We ran DFT-r2SCAN on Ta2ZrC3 (Immm) and found that its elongation of the equilibrium crystal habit is 1, its Wulff shape flatness is 1.01, its average surface energy γ_avg of the Wulff particle is 1.71 J m⁻², its E_f of a 5 nm nanoparticle is -0.625 eV atom⁻¹ and its sphericity of the Wulff shape is 0.81.
We ran DFT-r2SCAN on AlTa2TiC2 (P63/mmc) and found that its elongation of the equilibrium crystal habit is 1.23, its Wulff shape flatness is 1, its Wulff area ratio A_{hkl}/A_total for the dominant form is 47 %, its average surface energy γ_avg of the Wulff particle is 2.486 J m⁻², its E_f of a 5 nm nanoparticle is -0.509 eV atom⁻¹ and its sphericity of the Wulff shape is 0.92.
When In2GeSe (I-42d) is calculated with r2SCAN+rVV10, the elongation of the equilibrium crystal habit is 1.11, the Wulff shape flatness is 1, the Wulff area ratio A_{hkl}/A_total for the dominant form is 42 %, the average surface energy γ_avg of the Wulff particle is 0.64 J m⁻², the E_f of a 5 nm nanoparticle is -0.165 eV atom⁻¹ and the sphericity of the Wulff shape is 0.949.
When Rh6Mg5Sb (Immm) is calculated with r2SCAN+rVV10, the elongation of the equilibrium crystal habit is 1.02, the Wulff shape flatness is 1, the average surface energy γ_avg of the Wulff particle is 2.003 J m⁻², the E_f of a 5 nm nanoparticle is -0.345 eV atom⁻¹ and the sphericity of the Wulff shape is 0.93.
We ran DFT-r2SCAN on Nb6Li3O11 (P-3m1) and found that its elongation of the equilibrium crystal habit is 1, its Wulff shape flatness is 2.36, its Wulff area ratio A_{hkl}/A_total for the dominant form is 56 %, its average surface energy γ_avg of the Wulff particle is 0.646 J m⁻² and its E_f of a 5 nm nanoparticle is -2.435 eV atom⁻¹.
We ran r2SCAN+rVV10 on rocksalt hafnium(III) nitride and found that its elongation of the equilibrium crystal habit is 1, its Wulff shape flatness is 1, its Wulff area ratio A_{hkl}/A_total for the dominant form is 60.6 %, its average surface energy γ_avg of the Wulff particle is 2.13 J m⁻², its E_f of a 5 nm nanoparticle is -1.763 eV atom⁻¹ and its sphericity of the Wulff shape is 0.89.
We ran DFT-r2SCAN on GaCo3GdB (P6/mmm) and found that its elongation of the equilibrium crystal habit is 1, its Wulff shape flatness is 1.07, its average surface energy γ_avg of the Wulff particle is 1.956 J m⁻², its E_f of a 5 nm nanoparticle is -0.181 eV atom⁻¹ and its sphericity of the Wulff shape is 0.96.
When Pb2TeCl2 (P-3m1) is calculated with r2SCAN+rVV10, the elongation of the equilibrium crystal habit is 1, the Wulff shape flatness is 1.63, the Wulff area ratio A_{hkl}/A_total for the dominant form is 35 %, the average surface energy γ_avg of the Wulff particle is 0.27 J m⁻², the E_f of a 5 nm nanoparticle is -0.946 eV atom⁻¹ and the sphericity of the Wulff shape is 0.89.
When AlTa3 (Cmcm) is calculated with DFT-r2SCAN, the elongation of the equilibrium crystal habit is 1.07, the Wulff shape flatness is 1.01, the Wulff area ratio A_{hkl}/A_total for the dominant form is 30 %, the average surface energy γ_avg of the Wulff particle is 2.51 J m⁻², the E_f of a 5 nm nanoparticle is 0.151 eV atom⁻¹ and the sphericity of the Wulff shape is 0.95.
When zinc-blende ZnSe (F-43m) is calculated with r2SCAN+rVV10, the elongation of the equilibrium crystal habit is 1, the Wulff shape flatness is 1, the Wulff area ratio A_{hkl}/A_total for the dominant form is 98 %, the average surface energy γ_avg of the Wulff particle is 0.56 J m⁻², the E_f of a 5 nm nanoparticle is -0.725 eV atom⁻¹ and the sphericity of the Wulff shape is 0.91. Experimentally, it has a surface energy of 0.6 J/m² ((110) face, fracture energy, fracture experiments).
When Sc5Si6 (Cmmm) is calculated with r2SCAN+rVV10, the elongation of the equilibrium crystal habit is 1.09, the Wulff shape flatness is 1.036, the Wulff area ratio A_{hkl}/A_total for the dominant form is 42 %, the average surface energy γ_avg of the Wulff particle is 1.39 J m⁻², the E_f of a 5 nm nanoparticle is -0.583 eV atom⁻¹ and the sphericity of the Wulff shape is 0.92.
We ran DFT-r2SCAN on Pr6GeN4 (Cmcm) and found that its elongation of the equilibrium crystal habit is 1.07, its Wulff shape flatness is 1.059, its Wulff area ratio A_{hkl}/A_total for the dominant form is 38 %, its average surface energy γ_avg of the Wulff particle is 0.97 J m⁻², its E_f of a 5 nm nanoparticle is -1.124 eV atom⁻¹ and its sphericity of the Wulff shape is 0.91.
We ran DFT-r2SCAN on AlNi4La (Cmmm) and found that its elongation of the equilibrium crystal habit is 1.1, its Wulff shape flatness is 1.03, its Wulff area ratio A_{hkl}/A_total for the dominant form is 29 %, its average surface energy γ_avg of the Wulff particle is 1.714 J m⁻², its E_f of a 5 nm nanoparticle is -0.223 eV atom⁻¹ and its sphericity of the Wulff shape is 0.96.
When Fe4YP2 (P42/mnm) is calculated with DFT-r2SCAN, the elongation of the equilibrium crystal habit is 1, the Wulff shape flatness is 1.05, the average surface energy γ_avg of the Wulff particle is 1.67 J m⁻², the E_f of a 5 nm nanoparticle is -0.464 eV atom⁻¹ and the sphericity of the Wulff shape is 0.95.
We ran DFT-r2SCAN on Ir2ScO6 (P-31m) and found that its elongation of the equilibrium crystal habit is 1, its Wulff shape flatness is 1.7, its average surface energy γ_avg of the Wulff particle is 1.24 J m⁻², its E_f of a 5 nm nanoparticle is -1.479 eV atom⁻¹, its sphericity of the Wulff shape is 0.91 and its {0001} Wulff area fraction is 19.9 %.
We ran r2SCAN+U on NiV2O6 (P-1) and found that its elongation of the equilibrium crystal habit is 1.08, its Wulff shape flatness is 1.51, its Wulff area ratio A_{hkl}/A_total for the dominant form is 31 %, its average surface energy γ_avg of the Wulff particle is 0.65 J m⁻² and its E_f of a 5 nm nanoparticle is -2.047 eV atom⁻¹.
When CdHg4TeSe4 (I-4m2) is calculated with r2SCAN+rVV10, the elongation of the equilibrium crystal habit is 1, the Wulff shape flatness is 1.37, the Wulff area ratio A_{hkl}/A_total for the dominant form is 42 %, the average surface energy γ_avg of the Wulff particle is 0.299 J m⁻², the E_f of a 5 nm nanoparticle is -0.232 eV atom⁻¹ and the sphericity of the Wulff shape is 0.90.
When Al6Co5Mn (Cmmm) is calculated with DFT-r2SCAN, the elongation of the equilibrium crystal habit is 1.02, the Wulff shape flatness is 1, the average surface energy γ_avg of the Wulff particle is 2.131 J m⁻², the E_f of a 5 nm nanoparticle is -0.267 eV atom⁻¹ and the sphericity of the Wulff shape is 0.93.
We ran DFT-r2SCAN on niobium germanium carbide MAX phase (P63/mmc) and found that its elongation of the equilibrium crystal habit is 1.2, its Wulff shape flatness is 1, its Wulff area ratio A_{hkl}/A_total for the dominant form is 45 %, its average surface energy γ_avg of the Wulff particle is 2.07 J m⁻², its E_f of a 5 nm nanoparticle is -0.361 eV atom⁻¹ and its sphericity of the Wulff shape is 0.94.
When Ruddlesden–Popper SRO327 (I4/mmm) is calculated with DFT-r2SCAN, the elongation of the equilibrium crystal habit is 1, the Wulff shape flatness is 1.355, the Wulff area ratio A_{hkl}/A_total for the dominant form is 40 %, the average surface energy γ_avg of the Wulff particle is 0.98 J m⁻², the E_f of a 5 nm nanoparticle is -2.117 eV atom⁻¹ and the sphericity of the Wulff shape is 0.88.
We ran r2SCAN+rVV10 on HgCu2GeTe2Se2 (C2) and found that its elongation of the equilibrium crystal habit is 1.01, its Wulff shape flatness is 1.076, its Wulff area ratio A_{hkl}/A_total for the dominant form is 17 %, its average surface energy γ_avg of the Wulff particle is 0.49 J m⁻², its E_f of a 5 nm nanoparticle is -0.097 eV atom⁻¹ and its sphericity of the Wulff shape is 0.95.
We ran DFT-r2SCAN on SrPt6B4 (P-3m1) and found that its elongation of the equilibrium crystal habit is 1.48, its Wulff shape flatness is 1, its Wulff area ratio A_{hkl}/A_total for the dominant form is 28 %, its average surface energy γ_avg of the Wulff particle is 1.29 J m⁻², its E_f of a 5 nm nanoparticle is -0.327 eV atom⁻¹ and its sphericity of the Wulff shape is 0.95.
When boron subphosphide (R-3m) is calculated with r2SCAN+rVV10, the elongation of the equilibrium crystal habit is 1.098, the Wulff shape flatness is 1, the average surface energy γ_avg of the Wulff particle is 2.93 J m⁻² and the E_f of a 5 nm nanoparticle is -0.116 eV atom⁻¹.
When Cu2Ba3O6 (I4/mmm) is calculated with DFT-r2SCAN, the elongation of the equilibrium crystal habit is 1, the Wulff shape flatness is 1.565, the Wulff area ratio A_{hkl}/A_total for the dominant form is 40 %, the average surface energy γ_avg of the Wulff particle is 0.58 J m⁻², the E_f of a 5 nm nanoparticle is -1.810 eV atom⁻¹ and the sphericity of the Wulff shape is 0.89.
We ran DFT-r2SCAN on Sc2AsS (R-3m) and found that its elongation of the equilibrium crystal habit is 1, its Wulff shape flatness is 1.002, its Wulff area ratio A_{hkl}/A_total for the dominant form is 100 %, its average surface energy γ_avg of the Wulff particle is 0.66 J m⁻², its E_f of a 5 nm nanoparticle is -1.754 eV atom⁻¹ and its sphericity of the Wulff shape is 0.81.
When InZn2AgTe4 (I-42m) is calculated with r2SCAN+rVV10, the elongation of the equilibrium crystal habit is 1, the Wulff shape flatness is 1.01, the Wulff area ratio A_{hkl}/A_total for the dominant form is 58 %, the average surface energy γ_avg of the Wulff particle is 0.42 J m⁻², the E_f of a 5 nm nanoparticle is -0.315 eV atom⁻¹ and the sphericity of the Wulff shape is 0.921.
When La3BiO6 (R-3) is calculated with DFT-r2SCAN, the elongation of the equilibrium crystal habit is 1, the Wulff shape flatness is 1.14, the average surface energy γ_avg of the Wulff particle is 0.732 J m⁻², the E_f of a 5 nm nanoparticle is -2.948 eV atom⁻¹ and the sphericity of the Wulff shape is 0.94.
We ran r2SCAN+rVV10 on InY2Se (P63/mmc) (remark: with most of the surface rearranged) and found that its elongation of the equilibrium crystal habit is 1.44, its Wulff shape flatness is 1, its Wulff area ratio A_{hkl}/A_total for the dominant form is 44 %, its average surface energy γ_avg of the Wulff particle is 0.97 J m⁻², its E_f of a 5 nm nanoparticle is -1.076 eV atom⁻¹ and its sphericity of the Wulff shape is 0.93.
We ran DFT-r2SCAN on Hf3InN2 (P63/mmc) and found that its elongation of the equilibrium crystal habit is 1.13, its Wulff shape flatness is 1, its Wulff area ratio A_{hkl}/A_total for the dominant form is 51 %, its average surface energy γ_avg of the Wulff particle is 1.72 J m⁻², its E_f of a 5 nm nanoparticle is -1.165 eV atom⁻¹ and its sphericity of the Wulff shape is 0.94.
When Bi2Sr (C2/m) is calculated with r2SCAN+rVV10, the elongation of the equilibrium crystal habit is 1.3, the Wulff shape flatness is 1.065, the Wulff area ratio A_{hkl}/A_total for the dominant form is 25 %, the average surface energy γ_avg of the Wulff particle is 0.45 J m⁻², the E_f of a 5 nm nanoparticle is -0.475 eV atom⁻¹ and the sphericity of the Wulff shape is 0.91.
We ran DFT-r2SCAN on CuLa3O (Cmcm) and found that its elongation of the equilibrium crystal habit is 1.01, its Wulff shape flatness is 1.17, its Wulff area ratio A_{hkl}/A_total for the dominant form is 21 %, its average surface energy γ_avg of the Wulff particle is 0.768 J m⁻², its E_f of a 5 nm nanoparticle is -1.097 eV atom⁻¹ and its sphericity of the Wulff shape is 0.94.
When tricalcium borate (R-3c) is calculated with DFT-r2SCAN, the elongation of the equilibrium crystal habit is 1, the Wulff shape flatness is 1.62, the Wulff area ratio A_{hkl}/A_total for the dominant form is 36 %, the average surface energy γ_avg of the Wulff particle is 0.92 J m⁻², the E_f of a 5 nm nanoparticle is -3.058 eV atom⁻¹ and the sphericity of the Wulff shape is 0.90.